Cs2TlSbBr6 (space group Fm-3m, no. 225), temperature: 300, doping: 18 | r2SCAN | m_c* (electrons, n = 10¹⁸ cm⁻³, T = 300 K) 0.21 mₑ | electron complexity factor at n = 10¹⁸ cm⁻³ and T = 300 K 0.80 | n-type PF_max (best axis, 300 K, τ = 10 fs) 1.6 μW/(cm K²) | p-type conductivity effective mass (10¹⁸ cm⁻³, 300 K) 0.16 mₑ | Fermi surface complexity factor at a hole concentration of 10¹⁸ cm⁻³ and 300 K 0.90 | (S²σ)_max for hole doping along the highest-PF axis (CRTA, τ = 10 fs, T = 300 K) 1.4 μW/(cm K²)
Na4CuAgSb2 (space group C2/m, no. 12), temperature: 300, doping: 18 | r2SCAN | m_c* (electrons, n = 10¹⁸ cm⁻³, T = 300 K) 0.35 mₑ | electron complexity factor at n = 10¹⁸ cm⁻³ and T = 300 K 1.2 | n-type PF_max (best axis, 300 K, τ = 10 fs) 11.3 μW/(cm K²) | p-type conductivity effective mass (10¹⁸ cm⁻³, 300 K) 0.55 mₑ | Fermi surface complexity factor at a hole concentration of 10¹⁸ cm⁻³ and 300 K 1.3 | (S²σ)_max for hole doping along the highest-PF axis (CRTA, τ = 10 fs, T = 300 K) 28.9 μW/(cm K²)
CdAs2 (space group I4122), temperature: 300, doping: 18 | r2SCAN | m_c* (electrons, n = 10¹⁸ cm⁻³, T = 300 K) 0.22 mₑ | electron complexity factor at n = 10¹⁸ cm⁻³ and T = 300 K 1.8 | n-type PF_max (best axis, 300 K, τ = 10 fs) 7.9 μW/(cm K²) | p-type conductivity effective mass (10¹⁸ cm⁻³, 300 K) 0.54 mₑ | Fermi surface complexity factor at a hole concentration of 10¹⁸ cm⁻³ and 300 K 2.6 | (S²σ)_max for hole doping along the highest-PF axis (CRTA, τ = 10 fs, T = 300 K) 17.6 μW/(cm K²)
SrCaSn (space group Pnma, no. 62), temperature: 300, doping: 18 | r2SCAN with spin-orbit coupling | m_c* (electrons, n = 10¹⁸ cm⁻³, T = 300 K) 0.26 mₑ | (S²σ)_max for electron doping (CRTA, τ = 10 fs, T = 300 K) 3.5 μW/(cm K²) | n-type PF_max (best axis, 300 K, τ = 10 fs) 9.5 μW/(cm K²) | p-type conductivity effective mass (10¹⁸ cm⁻³, 300 K) 0.58 mₑ | maximum p-type power factor at 300 K (τ = 10 fs) 5.3 μW/(cm K²) | (S²σ)_max for hole doping along the highest-PF axis (CRTA, τ = 10 fs, T = 300 K) 11.8 μW/(cm K²)